Computed values

compound; space group; system; measured; functional; remark; surface energy γ [J m⁻²]
Ag; -; (001) surface, t_film = 10.1 Å; Ag (Fm-3m): mean surface energy 1.13 J/m² (solid-vapor); DFT-PBE; doubtful: it includes the strain energy of another functional's geometry; 0.77
TiNbO4; Cmmm; (100) surface, t_film = 6.6 Å; -; SevenNet-l3i5 (machine-learned potential); -; 0.56
CoCu; C2/m; (100) surface, 4.1 Å film; -; PET-OMat-S (machine-learned potential); -; 1.65
MnP-type PtGe; Pnma; (100) surface, 11.5 Å film; -; DFT (LDA); doubtful: it includes the strain energy of another functional's geometry; 1.72